tetragonal Sc2FeRh9 (P4/mmm)
functional: r2SCAN meta-GGA
bulk modulus: 216 GPa

trigonal BiCoRuO6 (P312)
functional: r²SCAN+U
bulk modulus: 135 GPa

tetragonal HfZr2Zn3 (P4/mmm)
functional: r2SCAN meta-GGA
bulk modulus: 119 GPa

iodide sodalite (Na4Al3Si3O12I)
functional: r2SCAN meta-GGA
bulk modulus: 61 GPa